DFT results

HSE06+D3(BJ)//r2SCAN+rVV10 run on Al_6/TiO₂(110) (rutile, clean surface), lowest total energy among the structures sampled, no cluster-surface reaction (remark: the same calculation in r2SCAN+rVV10 missed its lab check; a much lower form counts as reacted only by a slightly stretched bond; includes a change of depth between the clusters; rests on an intact structure that is metastable against reacting with the surface; the program warned about an electronic state; depends on the slab's thickness) finished: energy to split into adsorbed clusters of 4 and 2 atoms = -7.97 eV
RPBE run on a 6-atom Bi cluster on W(110), with half a layer of O in threefold hollows (2×1), lowest form found, unreacted with the surface (remark: the same calculation in r2SCAN+rVV10 missed its lab check; a larger cell may hold a lower, longer shape; the flat form isn't level) finished: energy to split into adsorbed clusters of 4 and 2 atoms = -0.10 eV
DFT (PBEsol) run on a 6-atom Ni cluster on β-Si3N4(10-10) with 4.5 NH2 and 4.5 NH per nm², lowest form found, unreacted with the surface (remark: the same calculation in r2SCAN+rVV10 missed its lab check; an atom lies within the surface; rests on an intact structure that is metastable against reacting with the surface) finished: energy to split into adsorbed clusters of 4 and 2 atoms = 2.38 eV
HSE06+D3(BJ)//r2SCAN+rVV10 run on Ti_6/CH₃–Si(111) (one CH₃ on each top-layer Si atom), lowest total energy among the structures sampled, no cluster-surface reaction (remark: the same calculation in r2SCAN+rVV10 missed its lab check; may include a change of the surface itself; includes a change of depth between the clusters; rests on an intact structure that is metastable against reacting with the surface; the program warned about an electronic state) finished: energy to split into adsorbed clusters of 4 and 2 atoms = 2.98 eV
r2SCAN+rVV10 run on Fe_6 cluster on the clean MgO(100) surface, lowest total energy among the structures sampled, no cluster-surface reaction (remark: this method missed its lab check; a larger cell may hold a lower, longer shape) finished: energy to split into adsorbed clusters of 4 and 2 atoms = 3.35 eV